DFT results

At the r²SCAN level, an O atom (bonded to 3 In; 2.74 Å from the defect) at interstitial H (charge +1; as a hydroxyl; nearest metals In at 2.6 Å, In at 2.6 Å, In at 2.6 Å, In at 2.7 Å and Zn at 2.8 Å) in amorphous In-Zn-O with In:Zn = 2:1 (remark: such values missed their lab check; a learned potential made the glass; includes a lasting rearrangement of the glass) shows a ¹⁷O quadrupolar coupling constant C_Q of 4.93 MHz and an EFG asymmetry parameter η of 0.30.
According to LAK on r²SCAN geometries, an O atom (bonded to 2 Ga and 1 Zn at 1.82 to 2.03 Å) in amorphous In-Ga-Zn oxide (In:Ga:Zn = 1:3:6) (defect-free, quenched sample 7) (remark: such values missed their lab check; a learned potential made the glass) has a ¹⁷O quadrupolar coupling constant C_Q of 4.79 MHz.
At the LAK on r²SCAN geometries level, an O atom (bonded to 2 Ga and 1 Zn at 1.87 to 1.98 Å) in amorphous indium gallium zinc oxide with an atomic ratio of In:Ga:Zn = 2:3:1 (defect-free, melt-quenched sample 7) (remark: such values missed their lab check; a learned potential made the glass) shows a ¹⁷O quadrupolar coupling constant C_Q of 5.54 MHz.
According to HSE06 on r²SCAN geometries, an O atom (bonded to 2 In and 2 Ga; 2.39 Å from the defect) at an O vacancy holding one H (charge -1; as H on metal; the missing O was bonded to 3 In and 1 Ga; nearest metals In at 1.9 Å, Ga at 2.1 Å, In at 2.1 Å, In at 2.6 Å and In at 3.3 Å) in amorphous In-Ga-O with In:Ga = 2:1 (remark: such values missed their lab check; a learned potential made the glass; the structure isn't a minimum in HSE06; it may ionize in a larger cell; metals trap two of the electrons, and in HSE06 such forms are almost never as stable as charge +1) has a ¹⁷O quadrupolar coupling constant C_Q of 1.92 MHz.
At the LAK on r²SCAN geometries level, an O atom (bonded to 4 In at 2.10 to 2.54 Å) in amorphous In-Zn-O with In:Zn = 5:1 (defect-free, melt-quenched sample 4) (remark: such values missed their lab check; a learned potential made the glass) shows a ¹⁷O quadrupolar coupling constant C_Q of -2.05 MHz.
At the r²SCAN level, an O atom (bonded to 1 In and 3 Zn; 3.20 Å from the defect) at an O vacancy holding two H (charge 0; as two H on metals; the missing O was bonded to 4 In; nearest metals In at 2.2 Å, In at 2.3 Å, In at 2.4 Å, In at 2.8 Å and Zn at 3.0 Å) in amorphous indium gallium zinc oxide with an atomic ratio of In:Ga:Zn = 2:1:3 (remark: such values missed their lab check; a learned potential made the glass) shows a ¹⁷O quadrupolar coupling constant C_Q of 1.28 MHz and an EFG asymmetry parameter η of 0.19.
According to HSE06 on r²SCAN geometries, an O atom (bonded to 1 In and 3 Zn; 3.00 Å from the defect) at interstitial H (charge -1; as H on metal; nearest metals Zn at 1.6 Å, Zn at 1.7 Å, Zn at 2.8 Å, Zn at 3.1 Å and Zn at 3.2 Å) in amorphous In-Zn-O with In:Zn = 1:3 (remark: such values missed their lab check; a learned potential made the glass; usually not the lowest form at this charge; includes a lasting rearrangement of the glass) has a ¹⁷O quadrupolar coupling constant C_Q of 1.29 MHz.
At the LAK on r²SCAN geometries level, an O atom (bonded to 2 Ga and 1 Zn; 3.25 Å from the defect) at interstitial H (charge -1; as a hydroxyl; nearest metals Zn at 2.4 Å, Zn at 2.5 Å, Ga at 2.6 Å, Zn at 2.7 Å and Ga at 2.9 Å) in amorphous Ga-Zn-O with Ga:Zn = 1:1 (remark: such values missed their lab check; a learned potential made the glass; metals trap two of the electrons) shows a ¹⁷O quadrupolar coupling constant C_Q of 5.23 MHz.
At the HSE06 on r²SCAN geometries level, an O atom (bonded to 1 In, 2 Ga and 1 Zn; 3.68 Å from the defect) at interstitial H (charge -1; as a hydroxyl; nearest metals Ga at 2.4 Å, In at 2.8 Å, Zn at 2.9 Å, Zn at 3.0 Å and Ga at 3.6 Å) in amorphous indium gallium zinc oxide with an atomic ratio of In:Ga:Zn = 3:2:1 (remark: such values missed their lab check; a learned potential made the glass; it may ionize in a larger cell; metals trap two of the electrons, and in HSE06 such forms are almost never as stable as charge +1; includes a lasting rearrangement of the glass) shows a ¹⁷O quadrupolar coupling constant C_Q of -2.93 MHz.
According to LAK on r²SCAN geometries, an O atom (bonded to 2 In, 1 Ga and 1 Zn; to 1 In, 1 Ga and 1 Zn without the defect; 3.95 Å from the defect) at an O vacancy (charge +2; the missing O was bonded to 1 In, 1 Ga and 1 Zn; nearest metals Ga at 1.9 Å, Zn at 2.1 Å, In at 3.0 Å, In at 3.1 Å and In at 3.4 Å) in amorphous indium gallium zinc oxide with an atomic ratio of In:Ga:Zn = 1:2:1 (remark: such values missed their lab check; a learned potential made the glass; the structure isn't a minimum in HSE06; includes a lasting rearrangement of the glass) has a ¹⁷O quadrupolar coupling constant C_Q of 3.34 MHz.
According to HSE06 on r²SCAN geometries, an O atom (bonded to 2 In and 1 Ga; 3.80 Å from the defect) at an O vacancy (charge +2; the missing O was bonded to 1 Ga and 2 Zn; nearest metals Zn at 2.2 Å, Ga at 2.7 Å, Zn at 2.8 Å, Zn at 3.0 Å and Ga at 3.5 Å) in a-InGaZnO4 (cooling rate 3 K/ps) (remark: such values missed their lab check; a learned potential made the glass; includes a lasting rearrangement of the glass) has a ¹⁷O quadrupolar coupling constant C_Q of 5.51 MHz.
At the LAK on r²SCAN geometries level, an O atom (bonded to 3 Ga and 1 Zn; to 3 Ga without the defect; 2.61 Å from the defect) at interstitial H (charge -1; as a hydroxyl; nearest metals Ga at 2.4 Å, Zn at 2.7 Å, Ga at 2.8 Å, Ga at 3.0 Å and Ga at 3.0 Å) in amorphous Ga-Zn-O with Ga:Zn = 2:1 (remark: such values missed their lab check; a learned potential made the glass; metals trap two of the electrons) shows a ¹⁷O quadrupolar coupling constant C_Q of 1.14 MHz.